First-principles data

According to r2SCAN, MgCd$_{4}$O$_{5}$ [I4/m] has a vibrational free energy at 50 K of 46 meV per atom, a vibrational free energy at 100 K of 44 meV per atom, a vibrational free energy at 200 K of 31 meV per atom, a vibrational free energy at 298 K of 8 meV per atom, a vibrational free energy at 600 K of -100 meV per atom and a vibrational free energy at 1000 K of -302 meV per atom. According to r2SCAN, BeSiAsP [I2$_{1}$2$_{1}$2$_{1}$] (at 300 kelvin) has a median free path ℓ of the phonons that carry heat of 700 nm, a median velocity of the phonons responsible for heat conduction of 3.8 km/s and a median lifetime of heat-carrying phonons of 170 ps.